Crystal	Symmetry	Method	Calculated G0W0+SOC direct band gap [eV]	Lowest direct bandgap relative to the fundamental bandgap (one-shot GW with spin-orbit interaction) [eV]
tetragonal La2O2Te (lanthanum oxytelluride)	I4/mmm, no. 139	G0W0@r2SCAN (with r2SCAN's spin-orbit coupling added)	3.68	0.51